Computed values

Formula  Space group  System  Theory  Result
LaAsO<sub>3</sub>  P2<sub>1</sub>/m  (001) facet, O-terminated, with As beneath, from the bulk band edges  r2SCAN  ionization potential 5.44 eV
Si  -  complex formed by a Te substitutional and a Zn substitutional  HSE06  net spin moment (charge +1) 1 μB; net spin moment (charge 0) 0 μB
ZrGeTe4  Cmc21  Br on Te's site, site 4a at 0 0.22 0.42, in the growth that favours it most  r2SCAN+rVV10 with HSE06 band edges  formation energy with Fermi level in mid gap 0.67 eV
GdScO<sub>3</sub>  Pnma  -  r2SCAN  energy of formation -3.80 eV per atom